| Crystal | Symmetry | System | Method | Surface energy [J/m^2] |
|---|---|---|---|---|
| TeO3 | Im-3 | (211) facet | r²SCAN | 1.38 |
| CoSi2P3 | Imm2 | (031) facet, no spin | PBEsol | 0.80 |
| Sc2S3 | Fddd | (001) facet | r2SCAN+rVV10 | 0.73 |
| FeNi3Ge3As | Pm | (10-1) facet | r²SCAN | 1.39 |